Q: What does optB86b-vdW on r2SCAN geometries give for vacancy-mediated Zn diffusion in hexagonal molybdenum phosphide in P-6m2, no. 187 (P-site species + V_P pair, chemical-potential range cut off by elemental precipitation or spontaneous vacancies, stability against other compounds not imposed) (remark: the same calculation in r2SCAN missed its lab check; diffusion in real samples may be far faster)?
A: The Ea for diffusion, equilibrium cv, Mo-rich is 3.69 eV and the Ea for diffusion, equilibrium cv, P-rich is 5.06 eV.

Task: estimate the DFT-r2SCAN result for vacancy-mediated Sc diffusion in tetragonal Nb4N3 in I4/mmm, no. 139 (Nb-site species + V_Nb pair, chemical-potential range cut off by elemental precipitation or spontaneous vacancies, stability against other compounds not imposed) (remark: this method missed its lab check; diffusion in real samples may be far faster).
Answer: Ea for diffusion, equilibrium cv, Nb-rich 5.31 eV and Ea for diffusion, equilibrium cv, N-rich 3.68 eV